formula; system; theory; shortest bond from adsorbate O to surface Mo [Å]; C-H bond length within the adsorbate [Å]; C-O bond length within the adsorbate [Å]
CH3O adsorbed on Mo(321) precovered with 1.2 C6H6 per nm²; 1.67 nm² cell; rev-vdW-DF2; 2.10; 1.10; 1.43